r2SCAN on r2SCAN+rVV10 geometries gives a surface Zn atom (bonded to 3 O, and to Cl of the adsorbate; 1.3 Å below the adsorbate-free surface's top heavy atom) beside reacted SiCl4 (split into Cl3Si (on O) and Cl (on Zn)) on hydroxylated wurtzite ZnO(0001), with 5.6 bridging OH per nm² (coverage 0.92 per nm²) (remark: the slab has an unscreened polarization field; other products may be lower) a Bader charge of Zn (ground state) of 1.24 e and a Bader charge of Zn (with the core hole, counting its charge) of 1.82 e.
ωB97M-V/SMD//B3LYP-D4 predicts that the first transition state in the aqueous cleavage of the Si-N bond of Si(OH)3-N(SiH3)2 (a cluster model of silicon nitride) by two HF (3 further explicit waters, etchant at 1 mol/L, its parts already together, associative path; at this point: Si-F forms) has a Si-N Wiberg bond order (bond to the leaving group) of 0.73, an intrinsic atomic orbital charge on the central Si of 1.87 e, an intrinsic atomic orbital charge on the leaving N of -1.34 e and a Si-F Wiberg bond order (forming bond) of 0.18.
rev-vdW-DF2 gives P in place of one Mo atom 4.0 Å below the stepped Mo(321) surface (remark: this method missed its lab check on pure metals) a substitution energy (P taken from gaseous PH3 minus 3/2 H2, Mo returned to solid Mo) of -0.17 eV.
HSE06+D3(BJ)//r2SCAN+rVV10 gives a 4-atom Au cluster on bare α-Al2O3(0001) (unreacted with the surface) (remark: the same calculation in r2SCAN+rVV10 missed its lab check; the flat form isn't level) an energy of the heaped or upright form less the flat-lying form of 0.33 eV.
r2SCAN on r2SCAN+rVV10 geometries gives one H2O molecule in fluorinated silicate glass (SiOF) containing 7 at.% F (Si₃₆F₈O₆₈ cell) (bottleneck of one cell, ring atoms: 8 Si and 8 O, center to nearest atom of unperturbed glass: 1.72 Å, shortest contact: 1.91 Å for H–F) (remark: not checked against measurements; the glass is a bond-switching model) a barrier to permeation (highest point of the easiest path through the glass, relative to the free gas) of 0.30 eV and a barrier to diffusion (highest point of the easiest path through the glass, relative to the lowest site) of 0.67 eV.
rev-vdW-DF2//r2SCAN+rVV10 gives InMe3 adsorbed on bare bixbyite In2O3(111) (intact molecule, surface coverage 0.56 nm^-2) (remark: not checked against measurements; at best metastable, as a reacted form is lower in r2SCAN+rVV10) an adsorption energy (negative if bound) of -1.22 eV.
DD-PBE0 on HSE06 geometries gives Scᵢ in Si (charge +1, spin 1, about C3v symmetry, nucleus: Si with 4 Si at 2.35 to 2.36 Å, 5.97 Å from the atom with the most spin, mean of 3 alike) (remark: the ground state is unsure; the isotropic part lacks core polarization) an isotropic ²⁹Si hyperfine coupling a of -9.42 MHz and an axial ²⁹Si hyperfine coupling b (A∥ = a + 2b) of -0.18 MHz.
scalar-relativistic ωB97M-V predicts that a two-atom system of uncharged Ni and Ge in free space (lowest state found, head-on (180° c.m. scattering), c.m. energies) (remark: not checked against measurements) has a distance of closest approach (at 1000 eV) of 0.554 Å and a distance of closest approach (at 3000 eV) of 0.3892 Å.
PBEsol ΔSCF on r2SCAN+rVV10 geometries predicts that an O atom (bonded to H and C, and to Hf of the surface; donating an H bond to F) of intact adsorbed MeOH on fluorinated monoclinic HfO₂(1̄11) surface (18.3 F/nm²) (adsorbate coverage of 0.76 per nm²) (remark: not checked against measurements; the surface is metastable, as it has a lower form; a bond of the surface opens) has a core-level O 1s binding-energy shift (relative to O bonded to H and C in gaseous MeOH) of 0.85 eV.
DLPNO-CCSD(T)/CBS//B3LYP-D4 plus ωB97M-V/SMD solvation predicts that the aqueous cleavage of the Si-O bond of Si(OH)2(O⁻)-OSiH3 (a cluster model of SiO2 in an alkali) by HF2⁻ (3 additional explicit water molecules, 1 M etchant, associative mechanism) (remark: this method missed its lab check; continuum solvation is poor at so high a charge) has a Gibbs energy barrier at 25 °C (largest rise from the reactants or any minimum reached first) of 55.7 kJ/mol and a log10 of the Eyring rate per bond in s⁻¹ (25 °C, 1 mol/L of etchant) of 3.0.
HSE06 (partly with r2SCAN force constants) + T-matrix and Boltzmann transport predicts that C(N) in beta-Si₃N₄ in #176 (N position 2c on the triad axis, defect charge -1, n_defect = 1 × 10²⁰ cm⁻³, carrier–phonon scattering omitted, orientation-averaged) (remark: the same calculation in r2SCAN missed its lab check on dopants that give free carriers; the change in the bonds probably reaches beyond the atoms calculated; this method makes the pure crystal's conductivity far too high) has a lattice thermal conductivity at 300 K (with only the defect's mass change) of 203 W/(m K).
HISS predicts that a near-interface As dangling-bond trap with Al, Ga and In back bonds (one of each) for Al₂O₃ on As-terminated In₀.₅Ga₀.₅As(001) (1.1 Å into the In0.5Ga0.5As from interface 1, the upper As-terminated (001) face of In0.5Ga0.5As against Al2O3, total charge 0, reaction: among the atoms of As• + H2O, a step that breaks O-H and forms As-H) (remark: one path at one site in one model; may include a change elsewhere in the stack; not checked against measurements) has an energy of the initial state relative to the neutral dangling bond alone and H2O in the gas of -0.43 eV.